First-principles data

crystal	symmetry	method	position of the reflectivity dip [nm]	reflectivity at the dip [%]
MgSr2SbO6	#225	DFT-r2SCAN	630	1